DFT results

With rev-vdW-DF2, we obtain for CHCNH2* on Ni/Si-terminated NiSi(111) (remark: this method missed its lab check) an adsorption energy, with more negative values meaning stronger binding of -3.22 eV and a ΔE_form with CH4, NH3 and H2 gases as the energy reference of 1.88 eV.

With ωB97X-D3(BJ), we obtain for gaseous MoO2Cl(OH) (name: chloro(hydroxo)dioxomolybdenum) a min. Mo-O distance (centre to ligand) of 1.663 Å, a longest Mo(center)–O(ligand) distance of 1.863 Å, a d(Mo–Cl) of 2.256 Å, a smallest angle between Mo–Cl and Mo–O bonds at the same Mo atom of 109 degrees, a ∠(Cl–Mo–O)_max of 110 degrees and a smallest ∠(O–Mo–O) of 108 degrees.